First-principles data

At the PET-MAD, harmonic, on a structure that the potential relaxed and DFT didn't level, B1 Be1 Ga2 Th1 [I4mm, No. 107] (element: B) shows a 1D u_rms (B, 298 K, ML potential) of 0.098 Å.